At the r2SCAN+rVV10 level, the reaction Al-O + H2O → Al-OH + H-O of one molecule with one Al-O bond in LaAlO₃ in non-crystalline form (product, at a typical 1.75 Å Al–O bond, attacked Al bonded to 4 O, leaving O to 2 Al and 2 La at 85°, 121° and 126° to the bond) (remark: a learned potential made the glass; other bonds change too) shows a Bader charge of the attacked Al of 2.48 e, a Bader charge of the leaving O of -1.38 e, a Bader charge of the molecule's O of -1.52 e and a Bader charge of the transferred H of 0.56 e.

At the RPBE on rescaled r2SCAN geometries level, the complex of substitutional Ru_Ni with off-centre O_Ni in NiAl (nickel monoaluminide) in Pm-3m (CsCl structure, 108-atom host supercell, relaxed distance 3.37 Å, ideal site distance 4.05 Å, 3 common host neighbors, O with 4 Al and 1 Ni neighbors) (remark: not checked against measurements; may include binding to the vacancy beside O) shows a binding energy (positive if they attract) of 0.084 eV.

According to r2SCAN+rVV10, pristine (2×2) adatom–rest-atom Si(111) slab after HBr adsorption at 5.9 per nm² (1.53 nm² supercell) (remark: a rebuilt layer, which a real surface needn't reach) has a mean Bader charge (added H bonded to 1 Si) of -0.65 e and a mean H-Si bond length (added H bonded to 1 Si) of 1.480 Å.

According to HSE06-D3(BJ) on r2SCAN+rVV10 geometries, a bilayer of GaSe-type Ga2SSe (S-Ga-Ga-Se from the bottom) midway between AbbA BaaB and AbbA CbbC stacking (stacking listed bottom to top, anions in uppercase) (remark: not checked against measurements; sensitive to the layer spacing, which this method didn't relax) has an energy relative to AbbA BaaB stacking of 17.67 meV per unit cell.